r²SCAN+rVV10 gives Mg3Te2Se in R-3m a mass per unit volume of 4.69 g cm⁻³, a formation energy with respect to competing phases of 49 meV/atom and a crystal binding energy relative to isolated atoms of 3.31 eV/atom.
r2SCAN predicts that Hg₄Cu₂Sc₃ in P6̄ has a mass per unit volume of 10.31 g cm⁻³, a formation energy with respect to competing phases of 21 meV/atom, a crystal binding energy relative to isolated atoms of 2.75 eV/atom and a density of states at the Fermi level of 0.53 per eV per atom.
r2SCAN gives Zn₄CdSe₄S in Imm2 a mass per unit volume of 5.17 g cm⁻³, a formation energy with respect to competing phases of 13 meV/atom and a crystal binding energy relative to isolated atoms of 2.85 eV/atom.
r²SCAN+rVV10 gives orthorhombic MgGeN₂ a mass per unit volume of 4.44 g cm⁻³, a formation energy with respect to competing phases of -261 meV/atom and a crystal binding energy relative to isolated atoms of 4.65 eV/atom. In experiments on MgGeN2 (Pna21), the density is 4.41 g/cm³ (X-ray density, X-ray powder diffraction).
r²SCAN+U predicts that AlCo₂Ba₂F₁₁ in P3₂ has a mass per unit volume of 4.78 g cm⁻³ and a formation energy with respect to competing phases of 32 meV/atom.
r2SCAN gives Mg2Mn3Al in P63/mmc a mass per unit volume of 3.86 g cm⁻³, a formation energy with respect to competing phases of 74 meV/atom, a crystal binding energy relative to isolated atoms of 2.83 eV/atom and a density of states at the Fermi level of 0.67 per eV per atom.
r2SCAN gives CoHf₆Sb₂ in P6̄2m a mass per unit volume of 12.48 g cm⁻³, a formation energy with respect to competing phases of -50 meV/atom, a crystal binding energy relative to isolated atoms of 5.89 eV/atom and a density of states at the Fermi level of 0.54 per eV per atom.
r²SCAN+rVV10 gives In₄NiMg in P4/mmm a mass per unit volume of 6.55 g cm⁻³, a formation energy with respect to competing phases of 77 meV/atom, a crystal binding energy relative to isolated atoms of 2.96 eV/atom and a density of states at the Fermi level of 0.35 per eV per atom.
rev-vdW-DF2 gives WNbTa₂S₈ in Imm2 a mass per unit volume of 6.60 g cm⁻³, a formation energy with respect to competing phases of 6 meV/atom and a density of states at the Fermi level of 0.60 per eV per atom.
r2SCAN predicts that In₃Ni₂Sc₃ in P6̄2m has a mass per unit volume of 6.54 g cm⁻³, a formation energy with respect to competing phases of 20 meV/atom, a crystal binding energy relative to isolated atoms of 4.11 eV/atom and a density of states at the Fermi level of 0.55 per eV per atom.
r²SCAN+rVV10 gives Sc₃BiTe₂ in Immm a mass per unit volume of 6.44 g cm⁻³, a formation energy with respect to competing phases of 50 meV/atom, a crystal binding energy relative to isolated atoms of 4.50 eV/atom and a density of states at the Fermi level of 0.62 per eV per atom.
r2SCAN predicts that HgMg₂S₃ in Fdd2 has a mass per unit volume of 4.04 g cm⁻³, a formation energy with respect to competing phases of 34 meV/atom and a crystal binding energy relative to isolated atoms of 3.29 eV/atom.